Simulation summary

Compound & Space group & System & Theory & Calculated band gap E$_g$ [eV] & expt. \\
\hline
cadmium oxide & No. 87 & - & AK13 & 1.6 & CdO (Fm-3m): optical gap = 2.5 eV \\
V$_2$WTaS$_8$ & No. 25 & - & HSEsol & 0.0 & - \\
GaTeH & No. 2 & - & PBE0-1/3+SOC & 2.6 & - \\
NaSrAlH6 & F-43m & +4.5% shear strain between [001] and [110] & r2SCANh & 3.8 & - \\